First-principles data

Task: estimate the DFT-HSE06 result for aluminum-site iron in La₆Al₂NO (Fm-3m) (site fraction 1/8).
Answer: largest on-site spin moment 3.666 Bohr magnetons

Task: estimate the r²SCAN+D3(BJ)-ATM result for a neutral arsenic antisite on the antimony site in a sheet of SbAsO₃ (pure-element reservoirs, 30-atom supercell).
Answer: formation energy 0.41 eV